Calculated properties

compound  space group  method  E_inv (G0W0, negative for inverted bands) [eV]  G₀W₀ margin of the topological class [eV]
hexagonal BaZrSe₃  -  G0W0@HSE06 with spin-orbit coupling  0.25  0.25
Bi2Te3  C2/m  G0W0@HSE06 with spin-orbit coupling  0.27  0.27
cubic Hg₃CdTe₄  P-43m  G0W0@HSE06 with spin-orbit coupling  0.16  0.16